Computed values

Calculations on Cu3Hg3P4 [P-43m, No. 215] with PBE+D3(BJ) (remark: doubtful: it includes the strain energy of another functional's geometry) yield a ΔH_f of 0.28 eV/atom. Calculations on Hf2S [P63/mmc] (at 8 GPa) with PBE yield a lattice parameter along the a axis of 3.311 Å, a unit-cell parameter c of 11.65 Å, a crystallographic density D_x of 11.68 g/cc, a mean NN distance of 2.585 Å, a shortest Hf–neighbor distance in the first coordination shell of 2.585 Å and a longest Hf–neighbour distance in the first coordination sphere of 2.585 Å. Experiment gives Hf2S (P63/mmc) at ambient pressure a density of 11 g/cm³ (x-ray). Experiment gives Hf2S (anti-2Ha-NbS2 type, P63/mmc) at ambient pressure a = 3.37, c = 11.79 Å.